{"compound": "CaLa₄MgS₃Se₃", "space_group": "P2/m", "method": "PET-OMat-S (machine-learned potential)", "average volume per atom [Å^3/atom]": 25.6}
{"compound": "AsCuSr", "space_group": "P-6m2", "method": "PBEsol", "elastic stiffness c13 [GPa]": 27.22, "elastic stiffness c33 [GPa]": 101.8, "elastic stiffness c44 [GPa]": 33.58, "Poisson's ratio from the Hill-averaged bulk and shear moduli": 0.234, "speed of sound (longitudinal, polycrystalline) [km/s]": 4.603, "polycrystalline shear wave velocity [km/s]": 2.713}
{"compound": "cubic MgO₂", "system": "Au_Mg, 1 in 16", "method": "r2SCAN+rVV10", "energy of substitution [eV]": 8.25}
{"compound": "hexagonal AgNiO₂", "space_group": "P6₃/mmc", "system": "Mg_Ag, 1 in 8", "method": "HSE06", "remark": "doubtful: it includes the strain energy of another functional's geometry", "energy of substitution [eV]": -3.52}
{"compound": "Ag₂Li₃O₄", "space_group": "C2/m", "method": "r²SCAN", "formation energy per atom [eV atom⁻¹]": -1.14}
{"compound": "Hf₅IrNi₂", "space_group": "Fmmm", "system": "V_Hf× (15-fold site), 32-atom cell", "method": "SG4", "DOS within ~0.4 eV of E_F [states/eV per atom]": 0.999}
{"compound": "B₂BaIrRh(100)", "space_group": "I-4m2", "system": "3.9 Å film", "method": "PBEsol", "calculated band-gap energy [eV]": 0.00}
{"compound": "Co3Ga", "space_group": "Fm-3m", "method": "r²SCAN", "DOS within ~0.4 eV of E_F [states/eV per atom]": 0.885, "spin polarization P close to the Fermi level [%]": -65.23, "highest spin moment of any atom [μB]": 2.047}
{"compound": "I₂In", "system": "(001) film, about 11 Å thick, with Cl for the outermost I", "method": "PBEsol", "ionisation energy [eV]": 6.20}
{"compound": "LaAlGeO5", "space_group": "C2/c", "system": "neutral La vacancy, 32-atom cell", "method": "LDA", "total spin magnetic moment of the cell [μB]": 1.021, "highest spin moment of any atom [μB]": 0.581}
{"compound": "SnTiZr(001)", "space_group": "P4/nmm", "system": "7.7 Å film", "method": "HSE12", "remark": "doubtful: it includes the strain energy of another functional's geometry", "specific surface energy [J/m^2]": 1.25}
{"compound": "NaAu3ZrTe4", "space_group": "P-43m", "system": "neutral Na vacancy, 36-atom cell, from the pure elements", "method": "AM05", "remark": "doubtful: it includes the strain energy of another functional's geometry", "E_f [eV]": 1.32}